DFT results

crystal & symmetry & case & functional & remark & substitution energy [eV] \\
\hline
Zr3Cu4Si2 & P31m & As substituting for Si, 1 in 6 & GGA-PBE & - & -0.22 \\
BaPtSb & P-6m2, No. 187 & point defect Fe_{Pt}, 1 in 8 & WC & doubtful: it includes the strain energy of another functional's geometry & 1.90 \\
Ga₂AlAs₃ & Cm, No. 8 & point defect Bi_{As} (next to 1 Al and 3 Ga), under -1% of biaxial strain in the (001) plane, 1 in 15 & AM05 & doubtful: it includes the strain energy of another functional's geometry & 1.32 \\
gold & Im-3m, No. 229 & point defect Mn_{Au}, 1 in 32 & r²SCAN & doubtful: it includes the strain energy of another functional's geometry & 2.68 \\
antifluorite lithium sulfide & - & point defect Ni_{Li}, 1 in 32 & GGA-PBE & - & 2.83 \\
CsBi₂ & Fd-3m, No. 227 & point defect Ge_{Bi}, 1 in 16 & GGA-PBEsol & - & 0.71 \\
Nb₃Al₈ & C2/m, No. 12 & point defect Zn_{Al} (site 2 of 4), 1 in 24 & GGA-PBE & - & 0.41 \\
Zr₂TaNbN₄ & Pmm2, No. 25 & point defect Pb_{Nb}, 1 in 4 & GGA-PBEsol & - & 6.45 \\